Calculated properties

Compound & Symmetry & Theory & Mean density of states in a window of roughly ±0.4 eV centred on E$_F$ [states/eV per atom] \\
\hline
In$_6$AuNi$_2$Pd & Pm, #6 & BEEF-vdW & 0.285 \\
RuVTi & I4mm, #107 & HSE & 0.358 \\